We ran PBE on trigonal ordered CrMo₀.₂₅W₀.₇₅N₂ (space group #164) (remark: doubtful) and found that its E_f is -0.35 eV per atom.

We ran PBEsol on the (010) surface plane of orthorhombic PtPd₅Ge₃ (space group #38) (thickness t = 17.3 Å) and found that its mean nearest-neighbour distance is 2.489 Å, its film thickness t from the outermost nuclear positions is 15.61 Å and its minimum atomic pair distance r_min is 2.404 Å.

We ran PBE on a free-standing 2D crystal of gallium(II) telluride and found that its E_vac − E_CBM is 3.87 eV.

We ran PBE+D3(BJ) on Sb substituting for Se in zinc-blende BeSe (space group F-43m) (1 in 27) (remark: doubtful: it includes the strain energy of another functional's geometry) and found that its energy of substitution is 3.52 eV.

We ran PBE on the (112̄0) surface plane of rhombohedral ordered ZnS₀.₅Se₀.₅ (space group #160) (thickness t = 3.9 Å) and found that its mean nearest-neighbour distance is 2.307 Å, its film thickness t from the outermost nuclear positions is 2.508 Å and its minimum atomic pair distance r_min is 2.269 Å.

When a Ni substitutional on Si (Ni_Si) (8-fold site) in orthorhombic Ca₅Si₃ (space group #69) (1 out of 12) is calculated with PBE (remark: doubtful: it includes the strain energy of another functional's geometry), the energy of substitution is 1.63 eV.

When the (112̄0) surface plane of hexagonal VTl₂CS (space group #187) (thickness t = 6.8 Å) is calculated with r²SCAN+rVV10 (remark: doubtful), the maximum spin magnetic moment on a single atom is 1.194 μB.

We ran PBE on the (112̄0) surface plane of rhombohedral AgIrLa₂Sb₂ (space group #160) (thickness t = 9.5 Å) and found that its theoretical band-gap energy is 0.29 eV.